| Crystal | Space group | Case | Functional | Remark | Result |
|---|---|---|---|---|---|
| Mo3Al | Pm-3n | Y migration by the vacancy mechanism, on Mo's site, paired with a vacancy of Mo | PBEsol on r2SCAN geometries | the same calculation in r2SCAN missed its lab check | diffusion activation energy at constant vacancy concentration 2.95 eV |
| SiH2I adsorbed on Si-terminated IrSi(011) (axes b < a < c) precovered with 4.4 PF3 per nm² | - | 1.57 nm² cell | r2SCAN+rVV10//rev-vdW-DF2 | the same calculation in rev-vdW-DF2 missed its lab check on clean surfaces; an adsorbed state may be short-lived | ΔEf (vs. SiH4(g), HI(g), H2(g)) -1.10 eV; coverage-induced change in adsorption energy from the clean surface (positive if weaker) 1.79 eV |
| vapor-phase conversion of GaF3 and SnCl4 into GaClF2 and SnCl3F by exchange of ligands | - | - | ωB97X-D3(BJ) | - | Ga–F interatomic distance for the bond that reacts in the first reactant 1.73 Å; BO_Mayer(Ga–F) of the reacting bond in reactant 1 1.06; Ga partial charge in the first reactant (Hirshfeld scheme) 0.83 e; reacting Sn-Cl bond distance in reactant 2 2.28 Å; MBO of the reacting Sn–Cl bond in reactant 2 1.04; Sn Hirshfeld charge (reactant 2) 0.56 e |
| cubic Al4Sb3As | #215 | substitutional rhodium impurity at the aluminum site (Rh_Al), an ordered alloy | G0W0 from r2SCAN + r2SCAN+rVV10 relaxation energies | spin-orbit coupling matters here, and is left out; less sure for a partly filled d or f shell; a lower state may be missing; not converged with the cell's size; not checked against measurements | E(1+/0) - E_VBM 0.50 eV; acceptor ionization energy (0/1-) 1.15 eV |